Simulation summary

r²SCAN + Boltzmann transport with electron-phonon scattering gives LiRh2Ge (Fm-3m) (remark: this method missed its lab check) an intrinsic (phonon-limited) resistivity ρ at 295 K of 3.44 uOhm cm and a λ_mfp at 295 K, from ρλ/ρe-ph of 31.9 nm.
PBEsol + Boltzmann transport predicts that ScCu₂ (I4/mmm) (remark: the same calculation in r2SCAN missed its lab check) has an electron-phonon resistivity at 295 K along [100] of 11.2 uOhm cm, a phonon-limited electrical resistivity along c at 295 K of 13.6 uOhm cm and an orientationally averaged phonon-limited resistivity at 295 K of 11.9 uOhm cm.
PBEsol + Boltzmann transport predicts that Ti2AlC MAX phase (P63/mmc) (remark: the same calculation in r2SCAN missed its lab check) has an electron-phonon resistivity at 295 K along [100] of 8.21 uOhm cm, a phonon-limited electrical resistivity along c at 295 K of 33.3 uOhm cm and an orientationally averaged phonon-limited resistivity at 295 K of 11.0 uOhm cm.
RPBE + Boltzmann transport with electron-phonon scattering predicts that CrB-type ZrNi (b > c > a) (remark: the same calculation in r2SCAN missed its lab check; the lattice has imaginary phonons at 295 K in one or more functionals) has an electron-phonon resistivity at 295 K along [100] of 26.3 uOhm cm, a ρph along the b axis at 295 K of 29.4 uOhm cm, a phonon-limited electrical resistivity along c at 295 K of 34.3 uOhm cm, a phonon-limited ρ (295 K, from direction-averaged σ) of 29.6 uOhm cm and a λ_mfp at 295 K, from ρλ/ρe-ph of 5.18 nm.
r²SCAN + SOC + Boltzmann transport gives Ta₂AlC MAX phase (P6₃/mmc) (remark: the same calculation in r2SCAN missed its lab check) an electron-phonon resistivity at 295 K along [100] of 12.2 uOhm cm, a phonon-limited electrical resistivity along c at 295 K of 84.5 uOhm cm and an orientationally averaged phonon-limited resistivity at 295 K of 17.1 uOhm cm.
PBEsol + Boltzmann transport with electron-phonon scattering gives TiAl3-type TaGa₃ (remark: the same calculation in r2SCAN missed its lab check) an electron-phonon resistivity at 295 K along [100] of 27.0 uOhm cm, a phonon-limited electrical resistivity along c at 295 K of 29.7 uOhm cm, a phonon-limited ρ (295 K, from direction-averaged σ) of 27.8 uOhm cm and a λ_mfp at 295 K, from ρλ/ρe-ph of 13.0 nm.
RPBE + Boltzmann transport with electron-phonon scattering gives YAu₂ (I4/mmm) (remark: the same calculation in r2SCAN missed its lab check) an electron-phonon resistivity at 295 K along [100] of 13.2 uOhm cm, a phonon-limited electrical resistivity along c at 295 K of 9.51 uOhm cm, a phonon-limited ρ (295 K, from direction-averaged σ) of 11.7 uOhm cm and a λ_mfp at 295 K, from ρλ/ρe-ph of 13.7 nm.
r²SCAN + SOC + Boltzmann transport gives L21 Ru₂NbAl (remark: the same calculation in r2SCAN missed its lab check; it has a gap in HSE06, so may be no metal) an intrinsic (phonon-limited) resistivity ρ at 295 K of 49.3 uOhm cm, an intrinsic (phonon-limited) resistivity ρ at 373 K of 59.5 uOhm cm and an intrinsic (phonon-limited) resistivity ρ at 673 K of 85.4 uOhm cm.
RPBE + Boltzmann transport with electron-phonon scattering gives alpha-titanium (remark: the lattice has imaginary phonons at 295 K in one or more functionals) an electron-phonon resistivity at 295 K along [100] of 45.1 uOhm cm, a phonon-limited electrical resistivity along c at 295 K of 45.5 uOhm cm, a phonon-limited ρ (295 K, from direction-averaged σ) of 45.2 uOhm cm and a λ_mfp at 295 K, from ρλ/ρe-ph of 2.65 nm.
r²SCAN + Boltzmann transport with electron-phonon scattering gives WC-type tantalum mononitride (remark: this method missed its lab check; its Fermi surface is small, so slight doping could change this greatly) an electron-phonon resistivity at 295 K along [100] of 27.5 uOhm cm, a phonon-limited electrical resistivity along c at 295 K of 44.8 uOhm cm, a phonon-limited ρ (295 K, from direction-averaged σ) of 31.6 uOhm cm and a λ_mfp at 295 K, from ρλ/ρe-ph of 77.5 nm.
r²SCAN + Boltzmann transport with electron-phonon scattering predicts that HfOs (Pm3̄m) (remark: this method missed its lab check) has an intrinsic (phonon-limited) resistivity ρ at 295 K of 4.03 uOhm cm and a λ_mfp at 295 K, from ρλ/ρe-ph of 68.9 nm.
r²SCAN + Boltzmann transport with electron-phonon scattering predicts that MoSi2-type Hf₂Cu (I4/mmm) (remark: this method missed its lab check) has an electron-phonon resistivity at 295 K along [100] of 27.1 uOhm cm, a phonon-limited electrical resistivity along c at 295 K of 38.1 uOhm cm, a phonon-limited ρ (295 K, from direction-averaged σ) of 30.0 uOhm cm and a λ_mfp at 295 K, from ρλ/ρe-ph of 6.20 nm.
r²SCAN + SOC + Boltzmann transport gives LiPt₇ (Fm3̄m) (remark: the same calculation in r2SCAN missed its lab check) an intrinsic (phonon-limited) resistivity ρ at 295 K of 14.9 uOhm cm, an intrinsic (phonon-limited) resistivity ρ at 373 K of 18.9 uOhm cm and an intrinsic (phonon-limited) resistivity ρ at 673 K of 32.8 uOhm cm.
r²SCAN + Boltzmann transport with electron-phonon scattering predicts that Au₂Be (I4/mmm) (remark: this method missed its lab check) has an electron-phonon resistivity at 295 K along [100] of 8.22 uOhm cm, a phonon-limited electrical resistivity along c at 295 K of 8.16 uOhm cm, a phonon-limited ρ (295 K, from direction-averaged σ) of 8.20 uOhm cm and a λ_mfp at 295 K, from ρλ/ρe-ph of 10.6 nm.
r²SCAN + SOC + Boltzmann transport gives L21 Rh₂CuSn (remark: the same calculation in r2SCAN missed its lab check) an intrinsic (phonon-limited) resistivity ρ at 295 K of 4.84 uOhm cm, an intrinsic (phonon-limited) resistivity ρ at 373 K of 6.18 uOhm cm and an intrinsic (phonon-limited) resistivity ρ at 673 K of 11.1 uOhm cm.
r²SCAN + SOC + Boltzmann transport gives CaCu5-type SrCu5 (P6/mmm) (remark: the same calculation in r2SCAN missed its lab check) an electron-phonon resistivity at 295 K along [100] of 13.7 uOhm cm, a phonon-limited electrical resistivity along c at 295 K of 6.92 uOhm cm and an orientationally averaged phonon-limited resistivity at 295 K of 10.3 uOhm cm.
RPBE + Boltzmann transport with electron-phonon scattering predicts that lutetium monosilicide (Cmcm) (with b the longest axis and c the shortest) (remark: the same calculation in r2SCAN missed its lab check) has an electron-phonon resistivity at 295 K along [100] of 54.4 uOhm cm, a ρph along the b axis at 295 K of 33.1 uOhm cm, a phonon-limited electrical resistivity along c at 295 K of 9.93 uOhm cm, a phonon-limited ρ (295 K, from direction-averaged σ) of 20.1 uOhm cm and a λ_mfp at 295 K, from ρλ/ρe-ph of 8.47 nm.
RPBE + Boltzmann transport with electron-phonon scattering gives tetragonal hafnium dihydride (remark: the same calculation in r2SCAN missed its lab check) an electron-phonon resistivity at 295 K along [100] of 13.9 uOhm cm, a phonon-limited electrical resistivity along c at 295 K of 13.9 uOhm cm, a phonon-limited ρ (295 K, from direction-averaged σ) of 13.9 uOhm cm and a λ_mfp at 295 K, from ρλ/ρe-ph of 13.7 nm.
r²SCAN + Boltzmann transport with electron-phonon scattering predicts that Heusler ScPd₂Sn (remark: this method missed its lab check) has an intrinsic (phonon-limited) resistivity ρ at 295 K of 47.0 uOhm cm and a λ_mfp at 295 K, from ρλ/ρe-ph of 2.97 nm.
PBEsol + Boltzmann transport with electron-phonon scattering gives CaAu (Cmcm) (b > c > a) (remark: the same calculation in r2SCAN missed its lab check) an electron-phonon resistivity at 295 K along [100] of 19.2 uOhm cm, a ρph along the b axis at 295 K of 17.3 uOhm cm, a phonon-limited electrical resistivity along c at 295 K of 8.90 uOhm cm, a phonon-limited ρ (295 K, from direction-averaged σ) of 13.5 uOhm cm and a λ_mfp at 295 K, from ρλ/ρe-ph of 9.93 nm.
RPBE + Boltzmann transport predicts that YNi₂Ge₂ (I4/mmm) (remark: the same calculation in r2SCAN missed its lab check) has an electron-phonon resistivity at 295 K along [100] of 32.4 uOhm cm, a phonon-limited electrical resistivity along c at 295 K of 16.7 uOhm cm and an orientationally averaged phonon-limited resistivity at 295 K of 24.7 uOhm cm.
PBEsol + Boltzmann transport predicts that B2 ScAg (remark: the same calculation in r2SCAN missed its lab check) has an intrinsic (phonon-limited) resistivity ρ at 295 K of 21.1 uOhm cm, an intrinsic (phonon-limited) resistivity ρ at 373 K of 26.9 uOhm cm and an intrinsic (phonon-limited) resistivity ρ at 673 K of 47.7 uOhm cm.
r²SCAN + Boltzmann transport with electron-phonon scattering gives PtTe (R3̄m) (remark: this method missed its lab check; without dispersion, so weakly bound layers or chains may lie too far apart) an electron-phonon resistivity at 295 K along [100] of 10.7 uOhm cm, a phonon-limited electrical resistivity along c at 295 K of 24.1 uOhm cm, a phonon-limited ρ (295 K, from direction-averaged σ) of 13.2 uOhm cm and a λ_mfp at 295 K, from ρλ/ρe-ph of 9.09 nm.
r²SCAN + Boltzmann transport with electron-phonon scattering gives B1 lutetium monosulfide (remark: this method missed its lab check; the phonons aren't converged) an intrinsic (phonon-limited) resistivity ρ at 295 K of 26.2 uOhm cm and a λ_mfp at 295 K, from ρλ/ρe-ph of 3.56 nm.